Simulation summary

We ran PBEsol on rescaled r²SCAN geometries on the substitutional-interstitial Cl-H pair (Cl on the Mo site) in molybdenum (Mo) (Im-3m, no. 229) (supercell, N_sites = 108) (remark: not checked against measurements; only an order of magnitude, with no vibrational entropy) and found that its log₁₀ K_pair at 100 °C (dilute-limit equilibrium ratio of pair concentration to the product of isolated-solute concentrations, all per host atom) is 7.6 and its log₁₀ K_pair at 400 °C (dilute-limit equilibrium ratio of pair concentration to the product of isolated-solute concentrations, all per host atom) is 4.2.